Crystal  Case  Method  Remark  Result
α-cristobalite SiO₂(101) at a single-silanol coverage of 4.9 groups/nm²  etch step (*O)3SiH + HF(g) → (*O)2SiHF + *OH (HF breaking the Si-O back bond), 1.63 nm² surface cell  HSE06-D3(BJ)//r²SCAN+rVV10  -  calculated E_gap (thin slab, incl. surface states, before reaction) 7.72 eV; pre-reaction highest occupied energy level of the slab with respect to vacuum -9.00 eV; lowest unoccupied level of the slab relative to the vacuum level before reaction -1.27 eV; calculated thin-slab band gap including surface states at the transition state 7.33 eV; calculated electronic band gap of the product-adsorbed thin slab, with surface states included 7.51 eV
(2×1) reconstruction of clean Si(001)  reaction GeH3SiH3(g) → GeH2SiH3* + H* (dissociative adsorption) at the two atoms of one dimer (bare Si and bare Si), 2.36 nm² supercell  transition-state theory on rev-vdW-DF2//r²SCAN+rVV10  r2SCAN+rVV10 missed its lab check on barriers  log10(k/s⁻¹) from the adsorbed state at 800 °C 11.1; log10(k/s⁻¹) from the adsorbed state at 1000 °C 11.3